Crystal	Case	Method	Remark	Result
amorphous-like RuO2 layer on Ru(0001) with 3.8 surface OH per nm² (modelling Ru's native oxide)	reaction C4H9S* + H2O → BuSH + OH* at a full inhibitor layer of butanethiol (bound by BuSH + OH* → C4H9S* + H2O; 3.8 per nm²), lateral cell area 1.57 nm², under 10 Pa of gas	transition-state theory on r²SCAN+rVV10	this method missed its lab check on layers' densities and losses; a higher saddle may lie on the way; a structure isn't fully relaxed; its electronic state is in doubt; one patch of a glass that a learned potential made; the loss may only thin the layer	log10 of the net turnover frequency in s⁻¹ at 150 °C, neglecting competing reactions -11.9; log10 of the net turnover frequency in s⁻¹ at 250 °C, neglecting competing reactions -8.5; log10 of the net turnover frequency in s⁻¹ at 350 °C, neglecting competing reactions -6.6; log10 of the net turnover frequency in s⁻¹ at 450 °C, neglecting competing reactions -5.4
bare Cu(111)	reaction C12H28NSi* → CH2* + C11H26NSi* at a full inhibitor layer of (dimethylamino)dimethyl(octyl)silane (bound by SiMe2(nOct)(NMe2) → SiC12H28N* + ½ H2; 1.3 per nm²), 1.48 nm² cell	transition-state theory on r²SCAN+rVV10	this method missed its lab check on layers' densities and losses; counts from a higher form of the layer; faster ways of decomposing weren't searched; no saddle was found; the product can fall back, so it assumes a further step that takes 1 s; the products may lie far above their lowest places; with estimated vibrations	log10 of the net turnover frequency in s⁻¹ at 150 °C, neglecting competing reactions -17.4; log10 of the net turnover frequency in s⁻¹ at 250 °C, neglecting competing reactions -14.0; log10 of the net turnover frequency in s⁻¹ at 350 °C, neglecting competing reactions -11.8; log10 of the net turnover frequency in s⁻¹ at 450 °C, neglecting competing reactions -10.2
clean W(110) surface	reaction HfI4 → HfI3* + I* at a full inhibitor layer of aniline (bound by aniline → C6H6N* + ½ H2; 2.7 per nm²), lateral cell area 1.48 nm², under 10 Pa of gas	transition-state theory on rev-vdW-DF2//r²SCAN+rVV10	not checked against measurements; a higher saddle may lie on the way; the product can fall back, so it assumes a further step that takes 1 s; with estimated vibrations	log10 of the net turnover frequency in s⁻¹ at 150 °C, neglecting competing reactions 0.4; log10 of the net turnover frequency in s⁻¹ at 250 °C, neglecting competing reactions -2.4; log10 of the net turnover frequency in s⁻¹ at 350 °C, neglecting competing reactions -4.3
a-Si3N4 slab terminated by NH2 (4.3 nm⁻²) and NH (4.3 nm⁻²)	reaction N-H* + HfCp(NMe2)3 → N-Hf(NMe2)3* + CpH (HfCp(NMe2)3 = (cyclopentadienyl)tris(dimethylamido)hafnium), lateral cell area 1.16 nm², under 10 Pa of gas	transition-state theory on ωB97M-V//r²SCAN+rVV10	r2SCAN+rVV10 missed its lab check on sticking probabilities; a lower, reacted state exists; crowded by its periodic images; its edge-sharing tetrahedra may be unusually reactive; one patch of a glass that a learned potential made; the slab has a lower form; with estimated vibrations	log10 of the net turnover frequency in s⁻¹ at 150 °C, neglecting competing reactions -9.0; log10 of the net turnover frequency in s⁻¹ at 250 °C, neglecting competing reactions -8.1; log10 of the net turnover frequency in s⁻¹ at 350 °C, neglecting competing reactions -7.5; log10 of the net turnover frequency in s⁻¹ at 450 °C, neglecting competing reactions -7.0
clean Ru(0001) surface	reaction C4H7O2* → C4H7O* + O* at a full inhibitor layer of butanoic acid (bound by nPrCOOH → C4H7O2* + ½ H2; 6.3 per nm²), simulation cell cross-section 1.57 nm²	transition-state theory on optB88-vdW//r²SCAN+rVV10	r2SCAN+rVV10 missed its lab check on layers' densities and losses; faster ways of decomposing weren't searched; the product can fall back, so it assumes a further step that takes 1 s; the products may lie far above their lowest places; with estimated vibrations	log10 of the net turnover frequency in s⁻¹ at 150 °C, neglecting competing reactions -11.4; log10 of the net turnover frequency in s⁻¹ at 250 °C, neglecting competing reactions -9.2; log10 of the net turnover frequency in s⁻¹ at 350 °C, neglecting competing reactions -7.8; log10 of the net turnover frequency in s⁻¹ at 450 °C, neglecting competing reactions -6.7
Si(100)-2×1 fully covered by H–Si–Si–NH2 dimers with the same orientation along the row	reaction MoO2Cl2 → MoOCl2* + O*, lateral cell area 1.18 nm², under 10 Pa of gas	transition-state theory on optB88-vdW//r²SCAN+rVV10	r2SCAN+rVV10 missed its lab check on sticking probabilities; an approximate top, which may be no true saddle; its electronic state is in doubt; with estimated vibrations	log10 of the net turnover frequency in s⁻¹ at 150 °C, neglecting competing reactions 3.0; log10 of the net turnover frequency in s⁻¹ at 250 °C, neglecting competing reactions 2.0; log10 of the net turnover frequency in s⁻¹ at 350 °C, neglecting competing reactions 1.4; log10 of the net turnover frequency in s⁻¹ at 450 °C, neglecting competing reactions 0.0
amorphous SiO2 with 4.1 OH per nm²	reaction O-H* + HfCl4 → O-HfCl3* + HCl at a full inhibitor layer of (dimethylamino)dimethyl(octyl)silane (bound by SiMe2(nOct)(NMe2) + H* → SiC10H23* + C2H7N; 2.8 per nm²), 1.45 nm² cell, gas at 10 Pa	transition-state theory on ωB97M-V//r²SCAN+rVV10	not checked against measurements; one patch of a glass that a learned potential made; the slab has a lower form; with estimated vibrations	log10 of the net turnover frequency in s⁻¹ at 150 °C, neglecting competing reactions -14.5; log10 of the net turnover frequency in s⁻¹ at 250 °C, neglecting competing reactions -11.9; log10 of the net turnover frequency in s⁻¹ at 350 °C, neglecting competing reactions -10.1
clean Mo(110) surface	reaction Ru(tmm)(CO)3 → Ru(tmm)(CO)2* + CO* (Ru(tmm)(CO)3 = tricarbonyl(trimethylenemethane)ruthenium) at a full inhibitor layer of butanal (bound by butanal → C4H7O* + ½ H2; 5.9 per nm²), less one molecule per cell,, lateral cell area 1.54 nm², under 10 Pa of gas	transition-state theory on optB88-vdW//r²SCAN+rVV10	not checked against measurements; a spectator ligand has slipped on or left its metal; from a constrained structure, not a true saddle; the inhibitors move aside, over an unknown barrier; the top may be a constrained point on the way into the layer; the top may be too high; with estimated vibrations	log10 of the net turnover frequency in s⁻¹ at 150 °C, neglecting competing reactions -20.6; log10 of the net turnover frequency in s⁻¹ at 250 °C, neglecting competing reactions -17.1
amorphous HfO2 with 6.7 OH per nm²	reaction O-H* + MoO2Cl2 → O-MoO2Cl* + HCl at a full inhibitor layer of 3-hexyne (bound by hexyne + H* → C6H11*; 2.5 per nm²), less one molecule per cell,, 1.19 nm² cell, gas at 10 Pa	transition-state theory on r²SCAN+rVV10	not checked against measurements; from a constrained structure, not a true saddle; one patch of a glass that a learned potential made; with estimated vibrations	log10 of the net turnover frequency in s⁻¹ at 250 °C, neglecting competing reactions 4.2; log10 of the net turnover frequency in s⁻¹ at 400 °C, neglecting competing reactions 4.2; log10 of the net turnover frequency in s⁻¹ at 550 °C, neglecting competing reactions 4.1
bare (100) face of TiN	reaction Ru(EtCp)(NC4H4) → C11H12NRu* + H* (by C-H scission, on the surface's metal atoms; Ru(EtCp)(NC4H4) = (ethylcyclopentadienyl)(pyrrolyl)ruthenium) at a full inhibitor layer of acetic acid (bound by AcOH → C2H3O2* + ½ H2; 5.6 per nm²), lateral cell area 1.78 nm², under 10 Pa of gas	transition-state theory on r²SCAN+rVV10	not checked against measurements; from a constrained structure, not a true saddle; its electronic state is in doubt; the final products' energy is unknown; with estimated vibrations	log10 of the net turnover frequency in s⁻¹ at 150 °C, neglecting competing reactions -45.1; log10 of the net turnover frequency in s⁻¹ at 250 °C, neglecting competing reactions -36.7; log10 of the net turnover frequency in s⁻¹ at 350 °C, neglecting competing reactions -30.9
model of the native oxide film on cobalt, wurtzite CoO(0001) with bridging OH at a surface density of 5.7 nm⁻²	reaction [C4H9S]* + HfCl4 → Cl* + [C4H9S]HfCl3 at a full inhibitor layer of butanethiol (bound by BuSH + OH* → C4H9S* + H2O; 5.7 per nm²), less one molecule per cell,, lateral cell area 1.40 nm², under 10 Pa of gas	transition-state theory on rev-vdW-DF2//r²SCAN+rVV10	not checked against measurements; from a constrained structure, not a true saddle; the constraint may raise the top; the products lie above the transition state; this method nearly closes the oxide's gap; with estimated vibrations	log10 of the net turnover frequency in s⁻¹ at 150 °C, neglecting competing reactions -10.4; log10 of the net turnover frequency in s⁻¹ at 250 °C, neglecting competing reactions -8.6; log10 of the net turnover frequency in s⁻¹ at 350 °C, neglecting competing reactions -7.4
clean Co(0001) surface	reaction Hf(NMe2)4 → Hf(NMe2)3* + NMe2* (Hf(NMe2)4 = tetrakis(dimethylamido)hafnium) at a full inhibitor layer of butanal (bound by butanal → C4H7O* + ½ H2; 6.1 per nm²), less one molecule per cell,, lateral cell area 1.47 nm², under 10 Pa of gas	transition-state theory on rev-vdW-DF2//r²SCAN+rVV10	not checked against measurements; a structure isn't fully relaxed; from a constrained structure, not a true saddle; the final products' energy is unknown; the reference layer relaxed to a lower form; with estimated vibrations	log10 of the net turnover frequency in s⁻¹ at 150 °C, neglecting competing reactions -47.3; log10 of the net turnover frequency in s⁻¹ at 250 °C, neglecting competing reactions -39.3; log10 of the net turnover frequency in s⁻¹ at 350 °C, neglecting competing reactions -33.9